crystal; symmetry; system; functional; result
4H-CSi; P6₃mc; Cᵢ-C_Si, 4H polytype, charge +1, spin 1/2, on the quasi-cubic site of Si, about Cs symmetry, nucleus: C with 4 Si at 1.88 to 1.89 Å, 4.24 Å from the atom with the most spin, mean of 2 alike; r2SCAN on HSE06 geometries; atomic spin population (Voronoi partitioning) 0.014 electrons
W; Im3̄m; Ru impurity on the (110) surface, stepped (5 4 1̄) surface without reconstruction, 11.6 Å terraces, steps parallel to [11̄1], one first-layer W at the bottom of the step replaced by Ru every 8.2 Å along the step; PBEsol; "vertical position with respect to the bulk-terminated step edge (positive upward) -2.23 Å; lateral position relative to the bulk-terminated step edge (lower-terrace side positive) 1.32 Å; minimum Ru-W distance 2.63 Å"